Simulation summary

Zn2SnSb2 in Cmcm, #63, start: HSE06
functional: G₀W₀@HSE06 with spin-orbit coupling
energy margin of the topological classification (G0W0): 0.27 eV
E_inv (G0W0, negative for inverted bands): 0.27 eV
lasting inversion energy E_inv at the G_0W_0 level: 0.27 eV

Al2(N3)3N in R-3m, #166
functional: HSE06
calculated smallest valence-to-conduction band separation at the same k-point: 2.94 eV

Zr2MnB6 in Pbam, #55
functional: r²SCAN
maximum local magnetic moment: 2.10 μB
spontaneous magnetization: 0.00 T
Fermi-level spin polarization magnitude: 0.00 %
ferromagnetic stabilization energy relative to the lowest competing magnetic order: -40 meV per magnetic atom

Co2BeB (10-13) surface in P-6m2, #187
functional: r²SCAN
surface formation energy: 2.24 J m⁻²